Computed values

Crystal	Space group	Case	Method	Remark	Result
Ga0.633P0.367N	P6_3mc	random-alloy phase	DFT-r2SCAN	The cell didn't keep the structure that is given, since its atoms moved up to 2.7 Å from their sites, so its values are those of a distorted form; Its mixing energy is beyond any such alloy's, so the calculation probably failed	volume 12.2 Å³ per atom
N6 Zn1	P2_1/c	O_N, Wyckoff position 4e at (0.16, 0.54, 0.67)	DD-RSH-CAM	further charges may be stable	transition level above valence band (+1/-1) 2.98 eV; transition level below conduction band (+1/-1) 4.01 eV
Ag2 Al2 S3 Se1	C2	Se_Al, under the most favorable growth conditions for the defect	r²SCAN with HSE06 band edges	-	formation energy with Fermi level in mid gap 2.41 eV
ordered Sr0.25Ca0.75O	Pm-3m	Fe_Ca	r²SCAN with HSE06 band edges	-	unpaired electrons (charge +2) 4; unpaired electrons (charge +1) 5; unpaired electrons (charge 0) 4; unpaired electrons (charge -1) 3
alpha-quartz SiO2	-	As_Si–B_Si pair	PBE0	-	binding energy (positive if they attract) (As_Si(+1) + B_Si(0) → As_Si–B_Si(+1)) 0.23 eV; binding energy (positive if they attract) (As_Si(+1) + B_Si(-1) → As_Si–B_Si(0)) 1.42 eV
O6 Sc2 W1	P4_2/mnm	H_i	r²SCAN with HSE06 band edges	further charges may be stable	transition level above valence band (+1/0) 3.22 eV; transition level below conduction band (+1/0) 0.71 eV
LiCa2C3H	P4/mbm	electron trapped by its own lattice distortion	DFT-r2SCAN	no self-trapped carrier was found	trapping energy 0.00 eV
K3 Na2 P3 Sn1	Cmce	V_Sn, under the most favorable growth conditions for the defect	r²SCAN+rVV10 with HSE06 band edges	further charges may be stable	formation energy with Fermi level in mid gap 1.27 eV
Se1 Te2	R3m	(11-20) face, Se1 Te2-terminated, with Se1 Te2 beneath, from the bulk band edges	r²SCAN+rVV10	-	ionization energy 5.13 eV
HgCdTe (Hg fraction 0.743)	F-43m	random-alloy phase	DFT-HSE06	-	calculated band gap 0.32 eV
As4 Ba2 Sr1	Fdd2	electron trapped by its own lattice distortion	r²SCAN+rVV10	no self-trapped carrier was found	trapping energy 0.00 eV
Ir3 S8	R-3	Ir–S exchange defect, charge: 0	DFT-r2SCAN	-	energy to exchange two nearby atoms 4.73 eV
Ge1 Nb1 Rh1	F-43m	V_Rh	r²SCAN with HSE06 band edges	-	transition level above valence band (+1/0) 1.30 eV; transition level below conduction band (+1/0) 0.04 eV
Ba2 F2 Mn2 O1 Se2	I4/mmm	(001) face, terminated by half a layer of Se, with Ba beneath, from the bulk band edges	DFT-r2SCAN	-	electron affinity 3.62 eV
Ba4Cr2US9	P321	(10-10) surface, ending in S over half a plane of S and Ba, from the bulk band edges	r²SCAN+rVV10	-	electron affinity 4.56 eV
K1 Na1 O5 Sm1 Ta1	P4/nmm	Ti_Ta	r²SCAN with HSE06 band edges	-	zero phonon line (electron capture at charge 0) 3.59 eV; relaxation energy (electron capture at charge 0) 1.70 eV; mean phonon energy (electron capture at charge 0) 52 meV; lower bound on the Huang Rhys factor (electron capture at charge 0) 32.8; classical barrier to nonradiative capture (electron capture at charge 0) 0.53 eV; emission peak if radiative (electron capture at charge 0) 1.89 eV